Calculations on Ta on the Pt site (Ta(Pt)) (4-fold site) in diplatinum silicide (P31m) (on 1 of 18 sublattice sites) with HSE06 (remark: doubtful: it includes the strain energy of another functional's geometry) yield a substitutional energy of 2.25 eV.
With MACE-MPA-0 (machine-learned potential), we obtain for Ge on the In site (Ge(In)) in AlAsIn2N2 (Imm2) (on 1 of 10 sublattice sites) a substitutional energy of 0.39 eV.